DFT results

orthorhombic Ba3MoN3 (barium molybdenum nitride) (space group #63) / MACE-MPA-0 (machine-learned potential) / energy of formation: -0.65 eV/atom